Computed values

- clean (111) surface of copper, surface Cu atom (bonded to 9 Cu, and to C of the adsorbate; level with the adsorbate-free surface's top heavy atom; one of 3 alike) beside intact adsorbed C2H5, surface coverage 1.14 nm⁻²: r2SCAN+rVV10 shortest Cu–Cu bond 2.47 angstrom, maximum Cu–Cu bond length 2.56 angstrom, Cu–C bond length to the adsorbate 2.26 angstrom